formula, symmetry, case, method, remark, result
rhombohedral Ag₃TaTe₃Se, "R3m, no. 160", "donors: 5, acceptors: 5, bias: 0.3", "HSE06 with spin-orbit coupling, on the junction's k-mesh", -, computed bandgap of the junction crystal including SOC 1.80 eV
hexagonal PdReN₂, "P6₃/mmc, no. 194", -, DFT-r2SCAN, -, mass density 11.96 g/cm3; formation energy ΔEcp relative to the most competing phases -127 meV per atom; cohesive energy of the solid 5.47 eV atom⁻¹; DOS at EF 0.20 per eV per atom
Mg2Zr3Zn2, I4/mmm, (001) surface, DFT-r2SCAN, -, surface energy 0.75 J/m²
LiTa2N3, P3112, -, DFT-r2SCAN, -, magnetic moment per atom 0.00 μB per atom
HfZr2O6, P21/c, -, DFT-r2SCAN, -, heat of formation -3.76 eV atom⁻¹
Ni3Al2Ge, P4/mmm, "(103) surface, no spin", DFT-r2SCAN, -, work function 4.76 eV
cubic Mg₄Ir₇Si₆, "Im3̄m, no. 229", (211) face, DFT-r2SCAN, -, work function 4.30 eV
Bi2Ti5O4, I4/mmm, -, DFT-r2SCAN, -, magnetic moment per atom 0.00 μB per atom
ThSiSe, P4/nmm, -, DFT-r2SCAN, -, magnetic moment per atom 0.00 μB per atom
trigonal GdIn₁₇Se₉S₉, "P3m1, no. 156", -, DFT-HSE06, -, computed band gap 1.19 eV
MnSb10Te7, P-3m1, -, r2SCAN+rVV10, -, modulus of elasticity in shear 25 GPa; Young modulus 62 GPa
RbCa2Au4, Immm, (114) surface, DFT-r2SCAN, -, work function 2.66 eV
rhombohedral Ca₂PbZrO₆, "R3̄, no. 148", -, DFT-r2SCAN, -, mass density 5.61 g/cm3; formation energy ΔEcp relative to the most competing phases 12 meV per atom; cohesive energy of the solid 5.74 eV atom⁻¹
monoclinic Ba₂SrTeO₆, "C2/m, no. 12", (111̄) face, "DD-RSH-CAM, as a correction to r2SCAN+rVV10", from the mean of two faces 0.7 eV apart; about 1.3 eV less on a face of like energy, E_vac − E_VBM (DD-RSH-CAM) 6.60 eV; E_vac − E_CBM (DD-RSH-CAM) -0.53 eV
orthorhombic Na₂SbOF₅, "Pmn2₁, no. 31", -, r2SCAN+rVV10, -, computed band gap 3.50 eV
monoclinic Nb₃₁Se₄S₄, "C2/m, no. 12", -, DFT-r2SCAN, -, modulus of elasticity in shear 39 GPa; Young modulus 103 GPa